DFT results

With rev-vdW-DF2//r²SCAN+rVV10, we obtain for the reaction N(surface) + 3 HCl(g) → 3 Cl(surface) + NH3(g) on initially bare VN(100), after replacing 1.5 N per nm² by 3 Cl each (0.67 nm² cell) (remark: not checked against measurements; its electronic state is in doubt) a mean reaction energy (from zero up to this coverage) of -2.31 eV.

With BEEF-vdW on rev-vdW-DF2 geometries, we obtain for an ordered monolayer of the silanetriol C8H20O3Si (O-H* + R-Si(OH)3 → O-Si(OH)2R* + H2O, R = octyl) on hydroxylated monoclinic HfO2(001), with 7.6 bridging OH per nm² (3.79 molecules per nm², 1 per cell) (remark: not checked against measurements; the silanes aren't cross-linked) a reaction energy per molecule (from the uncoated surface and the gas, negative if favourable) of -1.05 eV.

Calculations on Sn-site vanadium in cassiterite (tin(IV) oxide) (M_tot = 1 μ_B at q = +2, M_tot = 0 μ_B at q = +1) with HISS yield a mass-weighted displacement ΔQ between the charge states (+2/+1) of 3.98 amu^½ Å and a largest displacement of an atom between the charge states (+2/+1) of 0.28 Å.

With HSE06 on r²SCAN geometries, we obtain for an added molybdenum atom in densified amorphous SiO2 (defect charge +2, E_F at mid-gap, mean over cells (lowest-energy site in each)) (remark: not checked against measurements; the glass is a bond-switching model) a solution energy (against a free Mo atom) of -1.26 eV.

Calculations on the recoil ejection of Cl from the surface of initially clean Mo(100) surface with Cl at a coverage of 10.1 × 10¹⁴ cm⁻² (3.985 eV primary knock-on atom Cl in the topmost position, 2 Cl–Mo bonds to the slab, directed along the normal toward vacuum, 0.79 nm² cell, 0 K, one simulation) with r²SCAN molecular dynamics yield a magnetic moment within the Cl's atomic spheres (at 13.12 fs) of 0.00 μB, a magnetic moment within the Cl's atomic spheres (at 24.69 fs) of 0.00 μB, a magnetic moment within the Cl's atomic spheres (at 41.26 fs) of 0.00 μB, a magnetic moment within the Cl's atomic spheres (at 57.94 fs) of 0.00 μB and a magnetic moment within the Cl's atomic spheres (at 81.78 fs) of 0.29 μB.

With LAK on r²SCAN geometries, we obtain for an O atom (bonded to 2 In and 1 Ga; 3.44 Å from the defect) at interstitial H (charge +1; as a hydroxyl; nearest metals Ga at 2.5 Å, Ga at 2.6 Å, In at 2.8 Å, Ga at 2.8 Å and In at 2.9 Å) in amorphous In-Ga oxide (In:Ga = 1:5) (remark: such values missed their lab check; a learned potential made the glass) a quadrupole coupling C_Q of ¹⁷O of 5.22 MHz.

Calculations on AlH3(N(CH3)3) adsorbed on Al/Sc-terminated Al3Sc(111) precovered with 7.7 Br per nm² (slab cell with a surface area of 1.16 nm²) with r²SCAN+rVV10//rev-vdW-DF2 (remark: a rough estimate, and no saddle; the path's top lies elsewhere) yield an energy to press the molecule through the layer, relative to the gas of 0.22 eV.

Calculations on a hydroxyl's O at interstitial H (charge +1) in a-In–Ga–Zn–O with cation ratio In:Ga:Zn = 1:2:1 with LAK with a full core hole on r²SCAN geometries (remark: such values missed their lab check; a learned potential made the glass; some sites include a lasting rearrangement of the glass) yield an onset of the O K-edge absorption (where the cross-section reaches 0.25 Mb, with 1 eV broadening, calibrated to ZnO's measured peak, mean over the 3 sites where it's bonded to 2 In and 1 Zn) of 533.52 eV, an onset of the O K-edge absorption (where the cross-section reaches 0.25 Mb, with 1 eV broadening, calibrated to ZnO's measured peak, mean over the 5 sites where it's bonded to 1 In and 1 Ga) of 533.76 eV, an onset of the O K-edge absorption (where the cross-section reaches 0.25 Mb, with 1 eV broadening, calibrated to ZnO's measured peak, mean over the 3 sites where it's bonded to 1 In, 1 Ga and 1 Zn) of 533.97 eV, a centroid of the O K-edge absorption (over 528 to 548 eV, with 1 eV broadening, calibrated to ZnO's measured peak, mean over 32 sites) of 539.44 eV, a centroid of the O K-edge absorption (over 528 to 548 eV, with 1 eV broadening, calibrated to ZnO's measured peak, lowest of 32 sites) of 538.95 eV and a centroid of the O K-edge absorption (over 528 to 548 eV, with 1 eV broadening, calibrated to ZnO's measured peak, highest of 32 sites) of 540.03 eV.